{"formula": "bare (100) face of germanium (asymmetric dimers, p(2×2) periodicity) versus noncrystalline SiO2 carrying 4.1 OH groups per square nanometre", "case": "initial uptake of SiH4 with no inhibitor, partial pressure of the precursor: 10 Pa", "xc": "transition-state theory on optB88-vdW//r2SCAN+rVV10 (no better than guessing on published processes)", "remark": "r2SCAN+rVV10 missed its lab check on sticking probabilities; first steps on ideal surfaces, not a film's selectivity; one patch of a glass that a learned potential made; the limits are for a further step that takes 1 s or no time; the slab has a lower form; this approach missed its lab check on selectivity", "lower limit on log10 of the uptake rate on the bare Ge surface normalized to that on SiO2 at 400 °C": 4.8, "lower limit on log10 of the uptake rate on the bare Ge surface normalized to that on SiO2 at 500 °C": 2.8, "lower limit on log10 of the uptake rate on the bare Ge surface normalized to that on SiO2 at 600 °C": 1.2, "upper-bound log10 relative uptake rate on clean, unpassivated Ge with respect to SiO2 at 400 °C": 5.8, "upper-bound log10 relative uptake rate on clean, unpassivated Ge with respect to SiO2 at 500 °C": 5.2, "upper-bound log10 relative uptake rate on clean, unpassivated Ge with respect to SiO2 at 600 °C": 4.8}